Calculated properties

| formula | symmetry | system | theory | remark | ΔEf [eV] |
|---|---|---|---|---|---|
| Al₂AsBi | I4̄2d, tetragonal | neutral As antisite on the Al site (As_Al), 32-atom cell, from the pure elements | PBEsol | - | 1.46 |
| InAl₅P₃As₃ | P3m1, trigonal | neutral In antisite on the Al site (In_Al) (site 3 of 5), 36-atom cell, from the pure elements | PBEsol | - | 1.04 |
| VFe₂Pt₉ | P4/mmm, tetragonal | neutral vanadium antisite on the Pt site (site 1 of 4), 48-atom cell, from the pure elements | SOGGA11 | doubtful: it includes the strain energy of another functional's geometry | -0.84 |
| Sr₆NbO₈ | Fm3̄m, cubic | neutral O monovacancy (V_O) (5-fold site), 30-atom cell, from the pure elements | N12 | - | 6.06 |
| Te₃Se₄ | C2/m, monoclinic | neutral Se antisite on the Te site (Se_Te) (site 1 of 2), 35-atom cell, Te-rich | rVV10 | - | 0.04 |
| Cd₃Zn₄S₄Se₃ | R3m, rhombohedral | neutral Cd monovacancy (V_Cd) (site 3 of 3), 42-atom cell, from the pure elements | LDA | doubtful: it includes the strain energy of another functional's geometry | 3.73 |
| Y2Sc3In3N8 | P-4m2 | neutral Y-on-In antisite (site 1 of 3), 32-atom cell, from the pure elements | PET-OMAD-S+D3(BJ) (machine-learned potential) | - | -4.40 |
| Si | P2₁/m, monoclinic | neutral vacancy (V_Si) (site 1 of 9), 36-atom cell, from the pure elements | HSE06 | doubtful: the cell, or its vacuum, may be too small for this result | 2.37 |
| CaPdAu | C2/m, monoclinic | neutral Ca monovacancy (V_Ca), 36-atom cell, from the pure elements | r2SCAN+D3(BJ) | doubtful: it includes the strain energy of another functional's geometry | 1.78 |
| GaAl₃P₃As | Amm2, orthorhombic | neutral P antisite on the Al site (P_Al) (next to 1 As and 3 P), 32-atom cell, from the pure elements | PBEsol | - | 2.80 |
| IrRh₅S₈ | I4̄m2, tetragonal | neutral Rh antisite on the S site (Rh_S) (next to 1 Ir and 3 Rh), 28-atom cell, from the pure elements | PET-OMat-S (machine-learned potential) | - | 2.67 |
| CaZn₄Si₃ | P4/mmm, tetragonal | neutral Ca monovacancy (V_Ca), 32-atom cell, from the pure elements | HSE06 | doubtful: it includes the strain energy of another functional's geometry | 2.34 |
| SrNiSnGe₂ | I4mm, tetragonal | neutral Sn monovacancy (V_Sn), 25-atom cell, from the pure elements | PET-MAD-S 1.6 (machine-learned potential) | - | 1.09 |
| CuGa₄AlO₈ | F4̄3m, cubic | neutral Al antisite on the Ga site (Al_Ga), 28-atom cell, from the pure elements | PBEsol | - | -2.81 |
| W₅MoAl₂ | P4̄m2, tetragonal | neutral Mo monovacancy (V_Mo), 32-atom cell, from the pure elements | TPSS | doubtful: it includes the strain energy of another functional's geometry | 3.83 |
| SiGe3N4O2 | P1 | neutral N vacancy (site 4 of 4), 30-atom cell, from the pure elements | SevenNet-0+D3(BJ) (machine-learned potential) | - | 2.99 |
| ScRuRh2B | P4/mmm | neutral Ru vacancy, 30-atom cell, from the pure elements | r2SCAN | - | 0.76 |
| Sr₅Ca₂ | C2/m, monoclinic | neutral Sr monovacancy (V_Sr) (site 3 of 3), 28-atom cell, Ca-rich | HSE06 | doubtful: it includes the strain energy of another functional's geometry | 1.09 |
| MgCdZn₆O₈ | P3m1, trigonal | neutral Mg antisite on the Zn site (Mg_Zn) (site 1 of 2), 32-atom cell, from the pure elements | r2SCAN+rVV10 | doubtful: it includes the strain energy of another functional's geometry | -2.47 |
| BaYB12 | Fm-3m | neutral B vacancy, 56-atom cell, from the pure elements | MS0 | doubtful: it includes the strain energy of another functional's geometry | 3.98 |
| HfSiC₂ | Pmc2₁, orthorhombic | neutral Si monovacancy (V_Si), 32-atom cell, from the pure elements | optB88-vdW | doubtful: it includes the strain energy of another functional's geometry | 4.33 |
| HfTa₅C₆ | P3̄m1, trigonal | neutral C monovacancy (V_C) (site 2 of 3), 48-atom cell, from the pure elements | r2SCAN+SOC | doubtful: it includes the strain energy of another functional's geometry | 0.60 |
| Zr6CoSe2 | P31m | neutral Se interstitial, 27-atom cell, from the pure elements | MACE-MPA-0 (machine-learned potential) | doubtful | 1.34 |
| IrNiCu₂Al₄ | Cmm2, orthorhombic | neutral Cu antisite on the Al site (Cu_Al) (site 2 of 3), 32-atom cell, from the pure elements | PET-OMat-S (machine-learned potential) | - | 0.57 |
| Al4GeSiO10 | Amm2 | neutral O vacancy (site 2 of 6), 48-atom cell, from the pure elements | HSE06 | doubtful: it includes the strain energy of another functional's geometry | 6.88 |
| In₄Ga₂PAs₅ | Pmm2, orthorhombic | neutral As monovacancy (V_As) (site 2 of 5), 24-atom cell, from the pure elements | PET-OMat-S+D3(BJ) (machine-learned potential) | - | 2.21 |
| Sn₂GeSi₉ | P1, triclinic | neutral Sn self-interstitial (Snᵢ), 24-atom cell, from the pure elements | AM05 | doubtful: it includes the strain energy of another functional's geometry | 2.83 |
| Mg₃Cd₅Te₈ | Pm, monoclinic | neutral Mg monovacancy (V_Mg) (site 1 of 3), 32-atom cell, from the pure elements | TM | doubtful: it includes the strain energy of another functional's geometry | 3.75 |
| Ti₄TaGe₃ | I4/mcm, tetragonal | neutral Ge monovacancy (V_Ge) (next to 2 Ta and 8 Ti), 32-atom cell, from the pure elements | PBEsol | - | 3.94 |
| Sr2LaNbN4 | Pmn21 | neutral La interstitial, 32-atom cell, from the pure elements | r2SCAN | doubtful | 3.70 |
| FeCo₄Ga₃ | R3̄m, rhombohedral | neutral Ga monovacancy (V_Ga) (8-fold site), 32-atom cell, from the pure elements | PBEsol | - | 2.37 |
| KNaTa₂O₆ | Amm2, orthorhombic | neutral O monovacancy (V_O) (2-fold site), 40-atom cell, from the pure elements | r2SCAN | - | 6.26 |